strontium calcium phosphide SrCa2P2 [P-3m1] by PET-MAD-S 1.6 (machine-learned potential) -> G_H 24.34 GPa, Hill Young's modulus E_H 61.18 GPa, Poisson's ratio (Hill) 0.257, polycrystalline longitudinal sound velocity 5.284 km s⁻¹, shear sound speed (polycrystalline) 3.022 km s⁻¹, Debye temperature Θ_D from the average sound velocity 326.8 K
ordered In0.125Ga0.875P0.75As0.25 [Cm] by PBEsol -> G_H 46.92 GPa, Hill Young's modulus E_H 117.2 GPa, Poisson's ratio (Hill) 0.249, hardness (Vickers, empirical estimate) 7.084 GPa
ordered FeGe4As1.5P2.5 [P1] by PET-OMat-S (machine-learned potential) -> G_H 60.17 GPa, Hill Young's modulus E_H 145.4 GPa, highest Γ-point phonon frequency of the simulation cell 383.6 cm-1, Poisson's ratio (Hill) 0.208, polycrystalline longitudinal sound velocity 5.536 km s⁻¹, shear sound speed (polycrystalline) 3.361 km s⁻¹
SrAl2S4 (strontium thioaluminate) [Cccm] by r2SCAN -> G_H 25.32 GPa, Hill Young's modulus E_H 62.84 GPa, Poisson's ratio (Hill) 0.241, polycrystalline longitudinal sound velocity 5.238 km s⁻¹, shear sound speed (polycrystalline) 3.060 km s⁻¹, Debye temperature Θ_D from the average sound velocity 351.9 K
Mg2GaAl2 intermetallic [P2/m] by PET-MAD-S 1.6 (machine-learned potential) (remark: doubtful) -> G_H 14.71 GPa, Hill Young's modulus E_H 40.45 GPa, Poisson's ratio (Hill) 0.375, polycrystalline longitudinal sound velocity 4.872 km s⁻¹, shear sound speed (polycrystalline) 2.180 km s⁻¹, Debye temperature Θ_D from the average sound velocity 276.9 K
Hf4SbAsP2 [P-6m2] by PET-OMAD-S (machine-learned potential) -> G_H 76.62 GPa, Hill Young's modulus E_H 192.3 GPa, elastic stiffness c11 194.7 GPa, elastic stiffness c12 82.51 GPa, elastic stiffness c13 101.8 GPa, elastic stiffness c33 224.7 GPa
Bi3SbS2Se4 [Pm] by PET-OMat-S+D3(BJ) (machine-learned potential) -> G_H 17.87 GPa, Hill Young's modulus E_H 45.85 GPa, highest Γ-point phonon frequency of the simulation cell 243.7 cm-1, mixing enthalpy with respect to R3m Sb2SSe2 and R3m Bi2SSe2 1.697 meV per atom, Poisson's ratio (Hill) 0.283
Y5AgSe2S2 [C2/m] by PET-MAD-S 1.6 (machine-learned potential) -> G_H 34.30 GPa, Hill Young's modulus E_H 89.54 GPa, highest Γ-point phonon frequency of the simulation cell 263.1 cm-1, mixing enthalpy with respect to C2/m Y5AgSe4 and C2/m Y5AgS4 2.645 meV per atom, Poisson's ratio (Hill) 0.305, polycrystalline longitudinal sound velocity 4.716 km s⁻¹
MnFe2PtNi2 intermetallic [Pm] by PET-OMat-S (machine-learned potential) -> G_H 71.02 GPa, Hill Young's modulus E_H 184.6 GPa, Poisson's ratio (Hill) 0.300
magnesium nickel oxide Mg6NiO8 [Fm-3m] by r2SCAN -> G_H 116.2 GPa, Hill Young's modulus E_H 279.0 GPa, elastic stiffness c11 297.1 GPa, elastic stiffness c12 84.24 GPa, elastic stiffness c44 123.2 GPa, Poisson's ratio (Hill) 0.200
AgSbH4F2 [I4/mmm] by SevenNet-0 (machine-learned potential) -> G_H 12.28 GPa, Hill Young's modulus E_H 30.88 GPa, highest Γ-point phonon frequency of the simulation cell 2027 cm-1, Poisson's ratio (Hill) 0.258
Co2NiAl3 [P3m1] by EAM (force field) -> G_H 72.62 GPa, Hill Young's modulus E_H 189.9 GPa, elastic stiffness c11 215.6 GPa, elastic stiffness c12 123.1 GPa, elastic stiffness c13 118.9 GPa, elastic stiffness c33 359.5 GPa